HSE06 hybrid DFT run on MoW6 in No. 139, (100) surface plane, 4.7 Å film finished: calculated band gap = 0.0 eV
r2SCAN meta-GGA run on Ge6SnSe8 in No. 148, 2D sheet, 1 layer finished: calculated band gap = 0.9 eV
HSE06 hybrid DFT run on TiNb2Ga2 in P4/mbm, (101) surface, 12.4 Å film finished: calculated band gap = 0.0 eV
HISS run on GaPt2YGe in No. 129, (100) surface plane, 8.3 Å film finished: calculated band gap = 0.0 eV
HSE06 hybrid DFT run on Al3Nb5, (101) slab, about 11 Å thick finished: calculated band gap = 0.0 eV
PBEsol+DMFT run on V2ZrTe6 in No. 12 finished: calculated band gap = 0.0 eV
HSE06 hybrid DFT run on Mo6Ta in No. 148, (11-20) surface plane, 17.6 Å film finished: calculated band gap = 0.0 eV
DFT (PBEsol) run on Sc6Se5S in No. 12, (010) surface plane, 5.7 Å film finished: calculated band gap = 0.0 eV